Simulation summary

Ba4GaSn3 [Pmm2] by r²SCAN => current spin polarisation (positive for majority spin) 2 %, min. plasma freq. over all directions 0.36 eV, highest Drude plasma frequency along any direction 2.14 eV, ρ0λ 66.6 10⁻¹⁶ Ω m², resistivity–mean free path product along the most favorable axis 45.2 10⁻¹⁶ Ω m², root-mean-square Fermi speed ⟨v_F²⟩^(1/2) 3.44 10⁵ m/s
Sc2Co3Si [P63/mmc, no. 194] by r²SCAN => current spin polarisation (positive for majority spin) 0.00 %, min. plasma freq. over all directions 1.59 eV, highest Drude plasma frequency along any direction 2.94 eV, ρ0λ 21.9 10⁻¹⁶ Ω m², resistivity–mean free path product along the most favorable axis 11.8 10⁻¹⁶ Ω m², resistivity × electron MFP, worst axis 37.9 10⁻¹⁶ Ω m²
VMo4Si3 [I4/mcm, no. 140] by r²SCAN => current spin polarisation (positive for majority spin) 0.00 %, min. plasma freq. over all directions 2.97 eV, highest Drude plasma frequency along any direction 3.14 eV, ρ0λ 17.8 10⁻¹⁶ Ω m², resistivity–mean free path product along the most favorable axis 17.5 10⁻¹⁶ Ω m², resistivity × electron MFP, worst axis 18.6 10⁻¹⁶ Ω m²
Zr4Re2N [Fd-3m] by r²SCAN => current spin polarisation (positive for majority spin) 0.00 %, min. plasma freq. over all directions 2.25 eV, highest Drude plasma frequency along any direction 2.25 eV, ρ0λ 24.1 10⁻¹⁶ Ω m², resistivity–mean free path product along the most favorable axis 24.1 10⁻¹⁶ Ω m², resistivity × electron MFP, worst axis 24.1 10⁻¹⁶ Ω m²